crystal	symmetry	case	functional	remark	result
Al₉Ru₂Y₃	Immm, no. 71	neutral antisite aluminum on the yttrium sublattice (17-fold site), 28-atom cell, from the pure elements	BLYP	doubtful: it includes the strain energy of another functional's geometry	energy of formation 1.9 eV
In₃P₂As	P-4m2, no. 115	indium-site iron (site 2 of 3), 1 in 24	r2SCAN	-	total spin magnetic moment of the cell 5 μB; maximum site-projected spin moment 3.618 μB
HfCl₂Br₂	P2/c, no. 13	hafnium-site bismuth, 1 in 6	HSE06+D3(BJ)	-	substitutional energy 6.0 eV
WCr4Al	F-43m	neutral W-on-Cr antisite, 24-atom cell	r2SCAN	-	density of states within about 0.4 eV of the Fermi energy 0.585 states/eV per atom
CrPd3	Fmmm	neutral Pd vacancy (site 1 of 3), 32-atom cell	PBEsol	-	density of states within about 0.4 eV of the Fermi energy 1.110 states/eV per atom; total spin magnetic moment of the cell 0.039 μB; maximum site-projected spin moment 3.044 μB
Al₄AuRu₃	Pmmm, no. 47	aluminum-site germanium (next to 6 Al and 8 Ru), 1 in 16	MACE-MPA-0 (machine-learned potential)	-	substitutional energy 0.8 eV
PbBrI	P-62m	-	HSE06	-	atomic volume 33 Å3/atom
Sn₈Au₅Ag₃	C2/m, no. 12	-	rMS-RPBEl	doubtful: it includes the strain energy of another functional's geometry	mixing energy relative to AuSn and AgSn in the P63/mmc structure -8.216 meV/atom
GaPt₂Ti	Pmmn, no. 59	neutral gallium vacancy defect, 32-atom cell, from the pure elements	optPBE-vdW	doubtful: it includes the strain energy of another functional's geometry	energy of formation 0.8 eV
Al₄PbV₇C₄	Cm, no. 8	far pair	rev-vdW-DF2	-	density of states within about 0.4 eV of the Fermi energy 0.616 states/eV per atom
Pb₄SSe₂Te(11-20) surface	R3m, no. 160	8.7 Å film	r2SCAN	-	surface energy σ 0.3 J m-2
InNiRhZr	F-43m, no. 216	neutral rhodium vacancy defect, 32-atom cell, from the pure elements	SCAN+rVV10	doubtful: it includes the strain energy of another functional's geometry	energy of formation 1.3 eV
AlPdZr₂(110) surface	P4/mmm, no. 123	6.4 Å film	PBEsol	-	density of states within about 0.2 eV of the Fermi energy 0.837 states/eV per atom
Al₃Ir₆Y₂B	P-6m2, no. 187	-	r2SCAN	-	atomic volume 16 Å3/atom
Al₃BAs₃P	Cm, no. 8	-	PBEsol	-	compression modulus 86 GPa
Zn₄CdSe₂Te₃(010) surface	Cm, no. 8	8.5 Å film	HISS	-	calculated min. direct gap 2.900 eV